Simulation summary

r²SCAN predicts that a slab cut parallel to the (001) plane of WCr (around 12 angstroms thick, outermost tungsten swapped out for molybdenum) has an electron work function of 4.0 eV. GGA-PBEsol predicts that a (10-10) film of Mg3Y3Zn2Al (about 13 Å thick (on the ordered crystal's own axes), with La for the outermost Y) (remark: doubtful: the cells may differ in a second way, such as a distortion that only some of them made, so their differences needn't come from the stated change) has an electron work function of 2.8 eV.